First-principles data

r2SCAN with HSE06 band edges gives a S-for-N substitution (S_N) in Sr7GeN6 [Pbcn, #60] (Wyckoff 8d, x = 0.17, y = 0.09, z = 1.0, at equilibrium with the competing phases the host would decompose into) (remark: further charges may be stable) a formation energy E_f of the defect with charge +1 for a Fermi level at the top of the valence band of -0.56 eV.